Computed values

Q: What does PBEsol give for C at the N position (next to 1 In and 5 Sc) in Sc$_3$InN$_4$ (P4/mmm) (sublattice concentration 1/16)?
A: The substitution energy is 3.9 eV.

Task: estimate the PET-OMAD-S (machine-learned potential) result for Ga at the Mg position in Sc$_6$MgCdC$_2$ (Fm-3m) (sublattice concentration 1/4).
Answer: substitution energy -1.7 eV

Q: What does PBE give for Mg at the Ga position in InGaPAs (P-4m2) (at a (001) biaxial strain of +1.5% (ordered structure's axes), site fraction 1/8) (remark: doubtful: it includes the strain energy of another functional's geometry)?
A: The substitution energy is 0.3 eV.

Q: What does WC give for Fe at the Co position in NbCoSn (I-4m2) (-1.5% (001) epitaxial strain, dopant fraction 1/8) (remark: doubtful: it includes the strain energy of another functional's geometry)?
A: The substitution energy is 1.0 eV.

Task: estimate the PBEsol result for Sn at the In position (site 3 of 3) in In$_3$GaO$_6$ (R3) (sublattice concentration 1/12).
Answer: substitution energy 0.4 eV

Task: estimate the LAK result for Nb substituting for Zr in ZrSn2S4Se2 (P3m1) (1 in 4) (remark: doubtful: it includes the strain energy of another functional's geometry).
Answer: substitution energy 2.3 eV

Task: estimate the r²SCAN result for Li substituting for Cu in MoIrCuAl6 (Cm) (1 in 4).
Answer: substitution energy 1.3 eV

Task: estimate the PBEsol result for Al at the Si position (site 6 of 8) in SnSi$_2$ (P3m1) (sublattice concentration 1/32) (remark: doubtful).
Answer: substitution energy 0.1 eV

Q: What does PBEsol give for Fe at the Ni position (9-fold site) in Ni$_2$Al$_5$ (P6$_3$/mmc) (sublattice concentration 1/8)?
A: The substitution energy is 0.2 eV.

Q: What does PBEsol give for Li at the Mg position (7-fold site) in Mg$_3$Sb$_2$ (P-3m1) (sublattice concentration 1/18)?
A: The substitution energy is 0.0 eV.

Q: What does r²SCAN give for P at the Ge position in Si$_3$C$_2$Ge (P2$_1$) (sublattice concentration 1/4)?
A: The substitution energy is -0.5 eV.

Q: What does PBEsol+D3(BJ) give for Cd substituting for Zn in Hg2ZnTe3 (Cm) (1 in 5) (remark: doubtful: it includes the strain energy of another functional's geometry)?
A: The substitution energy is 0.1 eV.

Task: estimate the PBEsol result for Mg substituting for Sc (site 2 of 2) in Sc2Au2SnGe (P-4m2) (1 in 8).
Answer: substitution energy 1.3 eV

Q: What does PET-OMat-S+D3(BJ) (machine-learned potential) give for In at the Al position in AlGa$_3$O$_6$ (R3) (sublattice concentration 1/4)?
A: The substitution energy is 4.3 eV.

Q: What does r²SCAN give for Ge substituting for Ga in AlGa3Sb4 (P-43m) (1 in 12) (remark: doubtful)?
A: The substitution energy is 1.3 eV.

Q: What does r²SCAN give for Mn at the Ru position (site 2 of 2) in OsRu$_3$B$_8$ (Amm2) (sublattice concentration 1/9) (remark: doubtful: it includes the strain energy of another functional's geometry)?
A: The substitution energy is 0.1 eV.

Task: estimate the PBEsol result for Be at the Ga position (site 4 of 6) in Ga$_6$PAs$_5$ (P3m1) (sublattice concentration 1/18) (remark: doubtful).
Answer: substitution energy 0.7 eV

Task: estimate the r²SCAN result for Ag at the Pb position in Pd$_6$ZnPb (P4/mmm) (sublattice concentration 1/4).
Answer: substitution energy 1.0 eV

Task: estimate the PET-OMat-S (machine-learned potential) result for Sb at the Hg position (site 2 of 3) in HgZnS$_2$ (P3m1) (sublattice concentration 1/9).
Answer: substitution energy 0.8 eV

Task: estimate the LDA result for I at the Se position in Sn$_2$S$_3$Se (Imm2) (sublattice concentration 1/4) (remark: doubtful: it includes the strain energy of another functional's geometry).
Answer: substitution energy -0.3 eV

Q: What does SevenNet-0+D3(BJ) (machine-learned potential) give for Mo at the Nb position (site 1 of 4) in TaNb$_2$N$_3$ (Cm) (sublattice concentration 1/12)?
A: The substitution energy is 1.6 eV.

Task: estimate the PBE+D3(BJ) result for P at the Te position in WHfS$_2$Te$_2$ (P-6m2) (sublattice concentration 1/8).
Answer: substitution energy 0.3 eV

Task: estimate the r²SCAN result for N at the C position (site 1 of 3) in SnC (P3m1) (sublattice concentration 1/12).
Answer: substitution energy 0.1 eV

Task: estimate the vdW-DF-C09 result for Cd at the In position in InAlSb$_2$ (R3m) (sublattice concentration 1/7) (remark: doubtful: it includes the strain energy of another functional's geometry).
Answer: substitution energy 0.6 eV

Q: What does PBE give for Si at the N position (site 2 of 3) in B$_4$N$_3$P (Cm) (sublattice concentration 1/15) (remark: doubtful: it includes the strain energy of another functional's geometry)?
A: The substitution energy is 6.5 eV.

Task: estimate the PBEsol result for Mg at the Cd position in zinc-blende CdS (sublattice concentration 1/16) (remark: doubtful).
Answer: substitution energy -1.6 eV

Q: What does PBE give for S at the N position in Ge$_3$N$_4$ (I-43d) (sublattice concentration 1/16) (remark: doubtful: it includes the strain energy of another functional's geometry)?
A: The substitution energy is 2.4 eV.

Q: What does PET-MAD-S 1.6 (machine-learned potential) give for vanadium at the Ti position in ZrTiN$_2$ (R-3m) (sublattice concentration 1/7)?
A: The substitution energy is 1.7 eV.

Q: What does PBEsol give for Sb substituting for Sn in CdSnS3 (R32) (1 in 6)?
A: The substitution energy is 0.9 eV.

Task: estimate the PET-MAD-S 1.6 (machine-learned potential) result for Ca substituting for Sr in beta-SrSi2 (I41/amd) (1 in 10).
Answer: substitution energy 0.1 eV

Task: estimate the PET-OMat-S+D3(BJ) (machine-learned potential) result for P substituting for Se (site 1 of 3) in InGa3Se3S (P3m1) (1 in 12).
Answer: substitution energy 1.3 eV

Q: What does SevenNet-l3i5 (machine-learned potential) give for I substituting for Te in SnGeSeTe (R3m) (1 in 7)?
A: The substitution energy is 0.0 eV.